Computed values

When Hf$_{0.5}$Zr$_{0.5}$O$_2$:Sr (Pca2₁, 3.12% cation-site substitution, 1.56% of O sites vacant for charge balance) (coherent with the (111) plane of the polar phase at 0% biaxial strain, in its own most stable orientation, one SQS supercell (Zr$_{16}$Hf$_{15}$SrO$_{63}$)) is calculated with GGA-PBEsol (remark: not checked against measurements), the computed band gap (counting any defect levels) is 3.59 eV.

When wurtzite AlN with 4.17% B and 4.17% Gd on the cation sublattice (zero external stress, random alloy modelled by one Al$_{44}$B$_2$Gd$_2$N$_{48}$ SQS) is calculated with HSE06 on r2SCAN+rVV10 geometries (remark: this method missed its lab check; 4f levels left out), the computed band gap (counting any defect levels) is 5.30 eV.

We ran HSE06 on r2SCAN+rVV10 geometries on zinc blende Al0.75Sc0.25N with C on 2.08% of the anion sites and O on 2.08% of the anion sites (zero external stress, random alloy modelled by one Al$_{36}$Sc$_{12}$CN$_{46}$O SQS) (remark: this method missed its lab check) and found that its computed band gap (counting any defect levels) is 3.26 eV.

We ran HSE06 on r2SCAN+rVV10 geometries on tetragonal (P42/nmc) ZrO2 with Al on 12.5% of the cation sites and compensating vacancies on 3.12% of the O sites (clamped to the polar phase's (001) plane at +2% biaxial strain, in its own lowest orientation, one quasi-random Zr28Al4O62 cell) (remark: not checked against measurements; the tetragonal cell is distorted, and is tetragonal only on average) and found that its computed band gap (counting any defect levels) is 5.37 eV.

When zinc blende AlN with In on 8.33% of the cation sites and Lu on 8.33% of the cation sites (stress-free, one quasi-random Al40In4Lu4N48 cell) is calculated with HSE06 on r2SCAN+rVV10 geometries (remark: this method missed its lab check), the computed band gap (counting any defect levels) is 4.26 eV.

We ran r2SCAN+rVV10 on orthorhombic Pca2_1 HfO$_2$:Mg (3.12% of cation sites) with compensating vacancies on 1.56% and additional uncompensated vacancies on 1.56% of the O sites (zero external stress, random alloy modelled by one Hf$_{31}$MgO$_{62}$ SQS) (remark: not checked against measurements) and found that its computed band gap (counting any defect levels) is 2.01 eV.

We ran HSE06 on r2SCAN+rVV10 geometries on polar orthorhombic (Pca2_1) HfO$_2$, Al on 3.12% of cation sites, Y on 3.12% of cation sites, compensating O vacancies on 1.56% of O sites (unstressed, one Hf$_{30}$AlYO$_{63}$ SQS, uniform polarization inversion, polar → tetragonal → reversed polar) (remark: the tetragonal structure is distorted) and found that its computed band gap (at the transition state) is 5.92 eV.

We ran HSE06 on r2SCAN+rVV10 geometries on zinc-blende-type AlN alloyed with Mg and W at cation fractions of 37.5% and 12.5%, respectively (zero external stress, random alloy modelled by one Al$_{24}$Mg$_{18}$W$_6$N$_{48}$ SQS) (remark: this method missed its lab check) and found that its computed band gap (counting any defect levels) is 1.52 eV.

We ran HSE06 on r2SCAN+rVV10 geometries on layered hexagonal AlN co-doped with 8.33 cat% Mg and 8.33 cat% Ge, held flat (zero external stress, random alloy modelled by one Al$_{40}$Mg$_4$Ge$_4$N$_{48}$ SQS) (remark: this method missed its lab check) and found that its computed band gap (counting any defect levels) is 3.72 eV.

We ran HSE06 on r2SCAN+rVV10 geometries on HfO$_2$:La (Pca2₁, 6.25% cation-site substitution, 1.56% of O sites vacant for charge balance) (biaxially strained (0%) (001) film, single Hf$_{30}$La$_2$O$_{63}$ SQS, coherent polarization reversal, O-crossing path through Pbcm (cation planes traversed)) and found that its computed band gap (at the transition state) is 4.99 eV.

When thulium-doped tetragonal HfO$_2$ (space group P42/nmc) with Tm on 12.5% of its cation sites and compensating vacancies on 3.12% of its O sites (zero external stress, random alloy modelled by one Hf$_{28}$Tm$_4$O$_{62}$ SQS) is calculated with HSE06 on r2SCAN+rVV10 geometries (remark: not checked against measurements; the tetragonal cell is distorted, and is tetragonal only on average; 4f levels left out), the computed band gap (counting any defect levels) is 5.97 eV.

We ran HSE06 on r2SCAN+rVV10 geometries on Sc-substituted perovskite SrZrO$_3$ (1 Sc_Zr + 1 H_i per 8 f.u.) (relaxed to zero stress, lowest-energy configuration sampled, SG P1) (remark: not checked against measurements) and found that its computed band gap is 5.32 eV.

We ran r2SCAN+rVV10 on HfSSe stacked AbC AcB on a HfSe$_2$ layer, its S side down and Se side up (S-Hf-Se) (stacking written from the bottom layer up, anion sites capitalized, lattice mismatch fully accommodated by strain) (remark: not checked against measurements) and found that its computed band gap is 0.81 eV.

We ran HSE06 on r2SCAN+rVV10 geometries on a bilayer of BiTeI (Te-Bi-I from the bottom) in AbC BaC stacking (stacking listed bottom to top, anions in uppercase) (remark: not checked against measurements) and found that its computed band gap is 1.66 eV.

We ran HSE06 on r2SCAN+rVV10 geometries on perovskite SrZrO3 with 1 In for Zr and 1 interstitial H in 8 formula units (lowest arrangement found, stress-free, space group P1) (remark: not checked against measurements) and found that its computed band gap is 5.11 eV.

When Hf$_{0.5}$Zr$_{0.5}$O$_2$:Sc (Pca2₁, 12.5% cation-site substitution, 3.12% of O sites vacant for charge balance) ((111) film under -2% biaxial strain, one quasirandom Hf$_{14}$Zr$_{14}$Sc$_4$O$_{62}$ supercell, lowest of the unconstrained polarization-reversal paths found, 32 f.u. reversed) is calculated with HSE06 on r2SCAN+rVV10 geometries (remark: the polar phase is strongly distorted), the computed band gap (at the transition state) is 5.38 eV.